When Ga3Pt12V (P4/mmm) is calculated with DFT (r2SCAN), the V/N is 14.9 Å³/atom. We ran r2SCAN+rVV10 on I2SiTb2 (P-3m1) and found that its V/N is 32.5 Å³/atom. When Al2BaFeGa (P4/mmm) is calculated with DFT (r2SCAN), the V/N is 21.2 Å³/atom. We ran DFT (r2SCAN) on AlPb2S5Sn (Cmc21) and found that its V/N is 23.6 Å³/atom. We ran r2SCAN+rVV10 on BiInS2 (R-3m) and found that its V/N is 25.6 Å³/atom. We ran r2SCAN+U on CrF6Li2Tl (C2/c) and found that its V/N is 13.0 Å³/atom. When Ga3Mg4Ni (Pmm2) is calculated with DFT (r2SCAN), the V/N is 17.7 Å³/atom. We ran r2SCAN+U on LaO6PuSr2 (P21/c) and found that its V/N is 16.2 Å³/atom. We ran DFT (r2SCAN) on F7In2Zn2 (C2/m) and found that its V/N is 13.4 Å³/atom. When Au4Cu3Pt (C2/m) is calculated with DFT (r2SCAN), the V/N is 15.2 Å³/atom. When Au5Cu2 (C2/c) is calculated with DFT (r2SCAN), the V/N is 16.0 Å³/atom. When AlCa2O6Os (P21/c) is calculated with DFT (r2SCAN), the V/N is 10.8 Å³/atom.